Calculated properties

Within r2SCAN meta-GGA, MgSe5Zn4 in #119 (same cell size and shape as MgZn4S5) is found to have an average nearest-neighbor distance of 2.350 Å and an average distance from the Se site to its 4 nearest neighbors of 2.358 Å.
Within r2SCAN meta-GGA, BaKO6WY in #216 is found to have a D_calc of 6.226 g cm⁻³, an average nearest-neighbor distance of 2.168 Å, a unit-cell parameter a of 8.347 Å and an average distance from the Y site to its 6 nearest neighbors of 2.242 Å.
AuFRaTe in #129 was studied in r2SCAN meta-GGA (remark: without LO-TO splitting), where its highest Γ-point phonon frequency equals 224 cm^-1.
Within MS2, Al3La2Pt in #166 is found to have a formation energy from the elements of -0.76 eV atom⁻¹.